First-principles data

ZnCo4Ti5 [P4/mmm]; r2SCAN meta-GGA; normalized volume derivative of the magnetic moment, (V/M)(dM/dV) 1.76; K 150 GPa
Ga4Co3Sc2 [Fmmm]; r2SCAN meta-GGA; normalized volume derivative of the magnetic moment, (V/M)(dM/dV) 1.26; K 115 GPa
CuCoZrHf [Amm2]; r2SCAN meta-GGA; normalized volume derivative of the magnetic moment, (V/M)(dM/dV) 3.03; K 135 GPa
In3Rh4Mn [P4/mmm]; r2SCAN meta-GGA; normalized volume derivative of the magnetic moment, (V/M)(dM/dV) 0.22; K 173 GPa
PdTi6Ge2 [P-62m]; r2SCAN meta-GGA; normalized volume derivative of the magnetic moment, (V/M)(dM/dV) 3.86; K 132 GPa
BiTi [P63/mmc]; r2SCAN meta-GGA; normalized volume derivative of the magnetic moment, (V/M)(dM/dV) 4.26; K 75.6 GPa
InCoFeTi [F-43m]; r2SCAN meta-GGA; normalized volume derivative of the magnetic moment, (V/M)(dM/dV) 1.51; K 132 GPa
9M-IrBaO3; r2SCAN meta-GGA; normalized volume derivative of the magnetic moment, (V/M)(dM/dV) 1.46; K 118 GPa
Sn2MoTi5 [I4/mmm]; r2SCAN meta-GGA; normalized volume derivative of the magnetic moment, (V/M)(dM/dV) 6.64; K 129 GPa
FeHf2Ge2 [C2/m]; r2SCAN meta-GGA; normalized volume derivative of the magnetic moment, (V/M)(dM/dV) 1.70; K 145 GPa
C15 Ir2Ca; r2SCAN meta-GGA; normalized volume derivative of the magnetic moment, (V/M)(dM/dV) 2.94; K 180 GPa
AlFe5V4 [P4/mmm]; r2SCAN meta-GGA; normalized volume derivative of the magnetic moment, (V/M)(dM/dV) 3.77; K 109 GPa
ZnCuFe2 [Cmm2]; r2SCAN meta-GGA; normalized volume derivative of the magnetic moment, (V/M)(dM/dV) 0.50; K 148 GPa
La5Ge2As [I4/mcm]; r2SCAN meta-GGA; normalized volume derivative of the magnetic moment, (V/M)(dM/dV) 2.40; K 44.1 GPa
AlCo4Ti3 [P4/mmm]; r2SCAN meta-GGA; normalized volume derivative of the magnetic moment, (V/M)(dM/dV) 1.99; K 168 GPa
Ta9Co2Se6 [P-62m]; r2SCAN meta-GGA; normalized volume derivative of the magnetic moment, (V/M)(dM/dV) 1.56; K 117 GPa